Simulation summary

hybrid DFT (HSE06) predicts that Ge3TeCl4 [C2] has a theoretical band-gap energy of 2.27 eV.
DFT (r2SCAN) gives 2H-plumbous iodide [P-3m1] a theoretical band-gap energy of 2.77 eV. Experiment gives it a band gap of 2.5 eV.
r²SCAN+U gives RbVBr3 [P6_3/mmc] a theoretical band-gap energy of 3.17 eV.
hybrid DFT (HSE06) predicts that Nb3TeSe2Cl3 [Cm] has a theoretical band-gap energy of 1.47 eV.
r²SCAN+rVV10 gives Rb2PdSe2S4 [P4_2/m] a theoretical band-gap energy of 1.36 eV.
hybrid DFT (HSE06) gives Rb2ThCl6 [Fm-3m] a theoretical band-gap energy of 6.37 eV.
HSEsol gives CuCdBS3 [C222_1] a theoretical band-gap energy of 2.61 eV.
r²SCAN+rVV10 predicts that Na2Mg(SeO4)2·2H2O [P-1] has a theoretical band-gap energy of 4.59 eV.
HSEsol gives Ba2SrAg3P3 [P-62m] a theoretical band-gap energy of 0.33 eV.
r²SCAN+U gives iron(II) diphosphate [P-1] a theoretical band-gap energy of 3.45 eV.
hybrid DFT (HSE06) predicts that lutetium oxide fluoride [R-3m] has a theoretical band-gap energy of 6.98 eV.
r²SCAN+rVV10 predicts that CsLuO2 [P63/mmc] has a theoretical band-gap energy of 2.95 eV.